When the complex formed by C incorporated on the O sublattice and Zn incorporated on the Al sublattice in alpha-alumina (space group No. 167) (charge -1, spin 1, about C1 symmetry, nucleus: O with 3 Al at 1.82 to 1.93 Å and 1 Zn at 1.96 Å, 2.88 Å from the atom with the most spin) is calculated with PBEsol on HSE06 geometries, the isotropic ¹⁷O hyperfine coupling a is -14.8 MHz, the axial ¹⁷O hyperfine coupling b (A∥ = a + 2b) is -3.29 MHz, the quadrupole coupling eQVzz/h of ¹⁷O is 2.15 MHz and the net spin on the atom (in its Voronoi cell) is 0.044 electrons.
We ran DD-PBE0 on HSE06 geometries on Te on O's site in monoclinic ZrO2 (space group P21/c) (charge +1, spin 1/2, on the O site with 3 Zr at a mean 2.09 Å, about C1 symmetry, nucleus: O with 3 Zr at 2.07 to 2.22 Å, 3.03 Å from the atom with the most spin) (remark: this charge is never the stable one) and found that its isotropic ¹⁷O hyperfine coupling a is -6.45 MHz, its axial ¹⁷O hyperfine coupling b (A∥ = a + 2b) is -2.83 MHz, its quadrupole coupling eQVzz/h of ¹⁷O is 1.37 MHz and its net spin on the atom (in its Voronoi cell) is 0.021 electrons.
We ran HSE06 on the complex formed by Al incorporated on the Si sublattice and Y incorporated on the Zr sublattice in zirconium silicate (space group No. 141) (charge -1, spin 1/2, about Cs symmetry, nucleus: O with 1 Si at 1.63 Å and 2 Zr at 2.13 to 2.31 Å, 2.74 Å from the atom with the most spin, mean of 2 alike) and found that its isotropic ¹⁷O hyperfine coupling a is -6.58 MHz, its axial ¹⁷O hyperfine coupling b (A∥ = a + 2b) is -6.08 MHz, its quadrupole coupling eQVzz/h of ¹⁷O is 2.90 MHz, its field-gradient asymmetry η is 0.87, its net spin on the atom (in its Voronoi cell) is 0.032 electrons and its net s spin on the atom (in its PAW sphere) is 0.001 electrons.
We ran DD-PBE0 on HSE06 geometries on the complex formed by Y incorporated on the La sublattice and interstitial H in A-lanthanum oxide (charge 0, spin 1/2, about Cs symmetry, nucleus: O with 4 La at 2.36 to 2.43 Å and 1 H at 2.46 Å, 2.46 Å from the atom with the most spin, mean of 2 alike) (remark: this charge is never the stable one) and found that its isotropic ¹⁷O hyperfine coupling a is -12.1 MHz, its axial ¹⁷O hyperfine coupling b (A∥ = a + 2b) is -10.5 MHz, its quadrupole coupling eQVzz/h of ¹⁷O is -0.52 MHz and its net spin on the atom (in its Voronoi cell) is 0.059 electrons.
When Ir incorporated on the Ti sublattice in rutile (titanium dioxide) (charge 0, spin 1/2, about C2h symmetry, nucleus: O with 2 Ti at 1.91 to 1.95 Å and 1 Ir at 2.02 Å, 2.02 Å from the atom with the most spin, mean of 2 alike) is calculated with DD-PBE0 on HSE06 geometries, the isotropic ¹⁷O hyperfine coupling a is -0.76 MHz, the axial ¹⁷O hyperfine coupling b (A∥ = a + 2b) is -1.50 MHz, the quadrupole coupling eQVzz/h of ¹⁷O is -5.05 MHz and the net spin on the atom (in its Voronoi cell) is 0.005 electrons.
When La incorporated on the Hf sublattice in ferroelectric orthorhombic hafnium oxide (charge +2, spin 3/2, about C1 symmetry, nucleus: O with 1 O at 2.08 Å, 2 Hf at 2.09 to 2.11 Å and 1 La at 2.31 Å, 5.19 Å from the atom with the most spin) is calculated with PBEsol on HSE06 geometries (remark: a lower, rearranged state exists; the ground state is unsure; the defect's images may have set the spin's place; the electron may be partly the host's own), the isotropic ¹⁷O hyperfine coupling a is -12.3 MHz, the axial ¹⁷O hyperfine coupling b (A∥ = a + 2b) is -23.1 MHz, the quadrupole coupling eQVzz/h of ¹⁷O is -6.61 MHz and the net spin on the atom (in its Voronoi cell) is 0.436 electrons.
When the complex formed by F incorporated on the O sublattice and Y incorporated on the Hf sublattice in hafnon (hafnium silicate) (charge +1, spin 1/2, about Cs symmetry, nucleus: O with 1 Si at 1.61 Å, 1 Y at 2.20 Å and 1 Hf at 2.23 Å, 2.98 Å from the atom with the most spin, mean of 2 alike) is calculated with HSE06, the isotropic ¹⁷O hyperfine coupling a is -3.47 MHz, the axial ¹⁷O hyperfine coupling b (A∥ = a + 2b) is -4.84 MHz, the net spin on the atom (in its Voronoi cell) is 0.026 electrons, the net s spin on the atom (in its PAW sphere) is 0.001 electrons and the net p spin on the atom (in its PAW sphere) is 0.025 electrons.
When N on O's site next to Sn on Ga's site in beta-Ga2O3 (space group C2/m) (charge +1, spin 1/2, on the Ga site with 6 O at a mean 2.00 Å and the O site with 3 Ga at a mean 1.87 Å, about Cs symmetry, nucleus: O with 3 Ga at 1.82 to 1.95 Å, 2.93 Å from the atom with the most spin, mean of 2 alike) is calculated with r2SCAN on HSE06 geometries (remark: in a test radical the isotropic part was over 25% off the all-electron value), the isotropic ¹⁷O hyperfine coupling a is -1.29 MHz and the axial ¹⁷O hyperfine coupling b (A∥ = a + 2b) is -2.66 MHz.